First-principles data

Ga1 Zn3 Zr2 (R3̄m) by r²SCAN -> site magnetic moment (max.) 0.57 Bohr magnetons, volume magnetization μ0M 0.00 T, magnitude of the spin polarisation of the Fermi-level density of states 0.00 %, energy by which FM order is favored over the best competing order -17 meV per magnetic atom
Co2 O7 V2 (P2₁/c) by r2SCAN+U -> rigidity modulus 51 GPa, elastic modulus 132 GPa
As2 Cu1 Y1 (P4/nmm), without spin polarization by r²SCAN -> crystal density 6.71 g/cm³, cohesive energy 4.37 eV atom⁻¹, DOS at the Fermi level 0.204 per eV per atom
Th3Ni (Cmcm) by r2SCAN+rVV10 -> cell volume per atom 26.5 Å³/atom
ZnTiN2 (Pna21) by HSE -> theoretical E_gap 3.56 eV
Bi2 O9 Se3 (P2₁/c) by r²SCAN -> E_f -1.05 eV atom⁻¹ [observed: Bi2 O9 Se3 (phase not stated): formation enthalpy -1403.2 kJ/mol (298 K)]
N2 Na1 Ta1 (I4̄2d), (112)-oriented surface by r²SCAN (remark: may be polar) -> surface energy per unit area 1.71 J/m²
Fe4 Sc1 Y1 (F4̄3m) by r²SCAN -> crystal density 6.33 g/cm³, signed distance to the hull of all other phases (positive above) 46 meV atom⁻¹, cohesive energy 4.51 eV atom⁻¹, DOS at the Fermi level 1.06 per eV per atom
Cu8 In1 Ir8 O48 Sr15 (P1) by r2SCAN+U -> E_f -1.85 eV atom⁻¹
trirutile-type LiV₂F₆ by r²SCAN -> crystal density 3.69 g/cm³, signed distance to the hull of all other phases (positive above) -22 meV atom⁻¹, cohesive energy 5.03 eV atom⁻¹, DOS at the Fermi level 0.31 per eV per atom
Ho3 Te2 Tl1 (Immm), (103)-oriented surface by r2SCAN+rVV10 -> surface energy per unit area 0.79 J/m²
B4 Ti3 (Immm) by r²SCAN -> elongation of the equilibrium crystal shape 1.01, equilibrium crystal shape (ECS) flatness 1.28, average surface energy of the equilibrium crystal shape 2.907 J/m², E_f of a 5 nm nanoparticle -0.761 eV atom⁻¹, sphericity Ψ of the equilibrium particle shape 0.91